DFT results

Formula & Space group & Case & Theory & Remark & Result \\
\hline
Al$_5$W & P6$_3$22, hexagonal & - & r2SCAN meta-GGA & not checked against measurements & e-ph coupling constant 0.169; λ$_{tr}$ along the a axis 0.164; transport electron-phonon coupling constant λ$_{tr}$ along c 0.183; logarithmic average phonon frequency ω$_{log}$ 25.7 meV \\
gaseous SiF2I2 & - & name: difluorodiiodosilane & ωB97X-D3(BJ) & - & Hirshfeld charge on Si 0.39 e; Hirshfeld charge on each F atom -0.18 e; Hirshfeld charge on each I atom -0.02 e \\
LuRu & Pm-3m & - & RPBE + Boltzmann transport with electron-phonon scattering & the same calculation in r2SCAN missed its lab check & resistivity due to electron-phonon scattering at 295 K 9.66 micro-ohm cm; electron mean free path at 295 K, ρλ/ρ$_{ph}$ 7.13 nm \\
bare Cu(111) substrate & - & ordered monolayer of the sulfonic acid C12H26O3S (R-SO3H → RSO3* + ½ H2, R = dodecyl), coverage 3.64 molecules nm⁻², 1 per surface cell & BEEF-vdW on rev-vdW-DF2 geometries & this kind of calculation missed its lab check; such changes were mostly too negative & work-function modification Δϕ due to the coating -0.20 eV \\
the reaction SiH4* + Cl* → SiH3* + HCl* on Co/Si-terminated CoSi(100) precovered with 8.5 Cl per nm² & - & 1.17 nm² cell & RPBE//rev-vdW-DF2 & the surface itself rearranges; the layer rearranges into a higher form than its reference, and a lower one may exist; the barrier may be too high, as the path starts above the reactants' lowest state & E$_{TS}$ − E$_{IS}$, with the reactants adsorbed separately as the initial state 2.80 eV \\
amorphous mixed oxide of indium, gallium and zinc in the atomic proportions 4:1:1 & - & O atom (bonded to 2 In and 1 Ga at 1.80 to 2.23 Å), quenched, defect-free, sample ID 1 & HSE06 on r²SCAN geometries & such values missed their lab check; a learned potential made the glass & NQCC C_Q for ¹⁷O 4.88 MHz \\
zinc blende aluminum arsenide & - & substitutional phosphorus impurity at the aluminum site, charge state q = 0 & DFT (PBEsol) & from a small supercell, whose images affect the defect strongly; the force constants are rough & radial force constant k$_r$ between P and each of its 4 nearest As neighbours 3.2 eV/Å² \\
Sr3Rh8B6 & Fmmm & r2SCAN structure, axes a < b < c & r²SCAN + spin-orbit coupling & - & ballistic-limit conductance per cross-sectional area, current crossing the (001) plane 0.314 ×10¹⁵ S/m²; ballistic-limit conductance per cross-sectional area, current crossing the (100) plane 0.344 ×10¹⁵ S/m²; ballistic-limit conductance per cross-sectional area, current crossing the (010) plane 0.294 ×10¹⁵ S/m²; ballistic-limit conductance per cross-sectional area, current crossing the (110) plane 0.328 ×10¹⁵ S/m²; ballistic-limit conductance per cross-sectional area, current crossing the (101) plane 0.352 ×10¹⁵ S/m²; ballistic-limit conductance per cross-sectional area, current crossing the (011) plane 0.334 ×10¹⁵ S/m² \\
amorphous mixed oxide of indium, gallium and zinc in the atomic proportions 10:1:1 & - & hydroxyl's H at interstitial H (charge +1) & HSE06 on r²SCAN geometries & such values missed their lab check, which had only other elements; a learned potential made the glass; some sites aren't minima in HSE06; some sites include a lasting rearrangement of the glass & arithmetic mean of the ²H C_Q magnitudes at 15 sites 0.236 MHz; ²H quadrupole coupling e²qQ/h (C_Q), smallest magnitude among 15 sites 0.120 MHz; upper end of the range of ²H C_Q magnitudes at 15 sites 0.284 MHz; standard deviation (1σ) of the magnitude of the ²H quadrupolar coupling constant C_Q over 15 sites 0.049 MHz; size of the quadrupole coupling C_Q of ²H (mean over the 4 sites where its O is bonded to 2 In) 0.259 MHz; average absolute value of C_Q(²H) across the 4 O–H sites whose O has 2 In and 1 Zn bonded neighbors 0.226 MHz \\
*Mo(CH$_2$CCH$_2$) → *Mo + *CH$_2$CCH$_2$ on Mo(111) & - & - & rev-vdW-DF2 & the saddle has no imaginary mode on a rigid slab & d$_{TS}$(Mo-C), breaking bond 2.92 angstrom; net QTAIM charge on the adsorbate in the transition state -1.10 e; zero-point vibrational energy correction to the forward reaction barrier -0.04 eV \\
hydroxylated monoclinic ZrO2(-111), with 4.5 bridging OH per nm² & - & reaction O-H* + O-Zr(C5H5)(NMe2)2* → (O)2Zr(C5H5)(NMe2)* + HNMe2 (later ligand exchange; following O-H* + ZrCp(NMe2)3 → O-Zr(C5H5)(NMe2)2* + HNMe2; the grafted Zr is bonded to two O of the surface), 1.33 nm² cell & rev-vdW-DF2//r²SCAN+rVV10 & r2SCAN+rVV10 missed its lab check on barriers; a higher saddle may lie on the way; may be largely strain & activation energy barrier (E$_a$) 0.69 eV; E$_a$,rev (from adsorbed products) 0.66 eV \\
gaseous POCl⁺ & - & doublet, cation of: chlorooxophosphorus & ωB97X-D3(BJ) & - & harmonic frequency 1 of 3 (lowest to highest) 265 cm^-1; harmonic frequency 2 of 3 (lowest to highest) 595 cm^-1; harmonic frequency 3 of 3 (lowest to highest) 1294 cm^-1 \\
zinc blende indium(III) arsenide & F-43m, cubic & substitutional tin impurity at the indium site, in the q = +1 charge state & r²SCAN + T-matrix & not checked against measurements; the defect's scattering is probably a little low; a weak resonance can come from the cell's size; the host's gap nearly or wholly closes in this functional & resonance frequency for phonon scattering 2.4 THz \\
methylated a-SiO$_2$ (SiOCH model) with 2.8 Si-CH$_3$ and 1.4 OH per nm² & - & reaction O-H* + Si2Cl6 → O-Si(SiCl3)Cl2* + HCl, slab cell with a surface area of 1.45 nm² & r²SCAN+rVV10 & one patch of a glass that a learned potential made; the slab may have a lower form & Si–O bond length of the newly formed bond in the product 1.61 angstrom \\
amorphous mixed oxide of indium, gallium and zinc in the atomic proportions 2:1:1 & - & O atom (neighbours Zn at 1.88 Å (which has 4 O), In at 2.15 Å (5 O), In at 2.19 Å (5 O)), quenched structure 4, no defects, broadening of 1 eV, energy axis shifted so the ZnO peak matches experiment & r²SCAN with half a core hole & such values missed their lab check; a learned potential made the glass & oxygen K-edge photoabsorption onset (defined by σ reaching 0.25 Mb) 531.25 eV; O K-edge XAS centroid (528–548 eV) 538.23 eV; O K-edge XANES peak energy (peak 1 of 3) 533.4 eV; O K-edge NEXAFS peak energy (2nd peak out of 3) 537.7 eV; O K-edge absorption peak energy (3rd of 3 peaks) 540.8 eV \\
CoSi2 & Fm-3m & Mg migration by the vacancy mechanism, on Si's site, paired with a vacancy of Si & RPBE on r²SCAN geometries & the same calculation in r2SCAN missed its lab check; an upper bound & activation energy of diffusion at a fixed vacancy concentration 1.38 eV \\
fully oxygen-covered TiN(111), with the O adatoms extending the N sublattice and a third of them carrying H & - & Ti atom (bonded to 4 Cl, and to O of the surface) of intact adsorbed TiCl4, coverage 1.08 × 10¹⁴ cm⁻² & r²SCAN ΔSCF on r²SCAN+rVV10 geometries & not checked against measurements; an idealized termination; less sure for a transition metal in a compound & Ti 2p3/2 chemical shift from titanium bonded to 4 Cl in the free TiCl$_4$ molecule, vacuum-referenced by adding the adsorbate-free surface's work function -5.30 eV; Ti 2p3/2 binding-energy shift excluding final-state relaxation, with the pre-adsorption surface work function added (reference: Ti bonded to 4 Cl in gas-phase TiCl$_4$) -1.56 eV; final-state (FS) term of the Ti 2p3/2 CLS (ref. Ti bound to 4 Cl in TiCl$_4$ gas, adsorbate-free surface WF added) -3.74 eV \\
single Cs atom on free-standing graphene with an O-doped divacancy (4 rim C atoms replaced by O) & - & - & HSE06+rVV10 on r²SCAN+rVV10 geometries & not checked against measurements & penetration barrier through the sheet from the landing site 6.33 eV \\
NH$_2$/NH-terminated β-Si$_3$N$_4$(0001) with 6.0 NH$_2$ nm⁻² and 6.0 NH nm⁻² & - & F atom (in F5Mo; bonded to Mo; F-Mo 1.91 Å) of the adsorbed product of the step N-H* + MoF6 → N-MoF5* + HF, coverage 0.67 × 10¹⁴ cm⁻² & PBEsol ΔSCF on r²SCAN+rVV10 geometries & not checked against measurements; the product may have lower forms; less sure, as electrons probably drifted into a level that the hole pulls down & F 1s binding energy minus that of F bonded to Mo in gaseous MoF$_6$ -6.27 eV \\
amorphous mixed oxide of indium, gallium and zinc in the atomic proportions 2:2:1 & - & Zn atom (neighbours O at 1.89, 1.93, 1.95 and 2.08 Å; nearest metal Zn at 3.10 Å; 2.47 Å from the defect) at interstitial H (charge +1; as a hydroxyl; nearest metals Zn at 2.5 Å, Zn at 2.6 Å, Ga at 2.7 Å, In at 2.7 Å and In at 2.9 Å) & HSE06 on r²SCAN geometries & such values missed their lab check; a learned potential made the glass & C_Q(⁶⁷Zn) -23.1 MHz; asymmetry parameter of the nuclear quadrupole interaction 0.81 \\
bare amorphous InGaZnO$_4$ substrate & - & C atom (bonded to 3 H and Al; one of 2 alike) of intact adsorbed AlMe2(OiPr), coverage 0.86 × 10¹⁴ cm⁻² & r²SCAN+rVV10 & one small patch, and a learned potential made the glass & minimum C–H bond length 1.09 angstrom; longest C–H bond 1.10 angstrom; C–Al bond length 1.96 angstrom; z − z(top heavy atom of the adsorbate-free surface) 2.4 angstrom \\
gaseous ZrCl4(NCMe) & - & name: (acetonitrile)tetrachlorozirconium & r²SCAN-D4//ωB97X-D3(BJ) & not checked against measurements & vertical ionization potential 10.03 eV; adiabatic ionization energy (AIE) 9.40 eV; EA_v 0.72 eV; adiabatic EA with the anion optimized to a complex of weakly interacting fragments 1.22 eV; E(neutral) − E(anion) at the optimised anion geometry (weakly bound fragments) 2.46 eV \\
amorphous GaZnO_x (Ga/Zn = 5/1) & - & O atom (bonded to 3 Ga and 1 Zn; to 3 Ga without the defect; 2.60 Å from the defect) at an O vacancy holding two H (charge +2; as one H on metal and a hydroxyl; the missing O was bonded to 2 Ga and 2 Zn; nearest metals Ga at 1.8 Å, Zn at 2.2 Å, Ga at 2.3 Å, Zn at 2.5 Å and Ga at 3.2 Å) & LAK on r²SCAN geometries & such values missed their lab check; a learned potential made the glass; the sign means little, as η is near 1 & NQCC C_Q for ¹⁷O -2.14 MHz \\
amorphous InZnO_x (In/Zn = 1/1) & - & O atom (neighbours Zn at 1.93 Å (which has 4 O), Zn at 1.98 Å (3 O), In at 2.18 Å (5 O), In at 2.44 Å (5 O); 2.83 Å from the defect) at an O vacancy holding two H (charge 0; as two H on metals; the missing O was bonded to 2 In and 1 Zn; nearest metals Zn at 1.9 Å, In at 2.0 Å, In at 2.1 Å, In at 3.1 Å and In at 3.4 Å) & LAK on r²SCAN geometries & such values missed their lab check; a learned potential made the glass; includes a lasting rearrangement of the glass & NQCC C_Q for ¹⁷O 1.91 MHz; asymmetry parameter of the nuclear quadrupole interaction 0.63 \\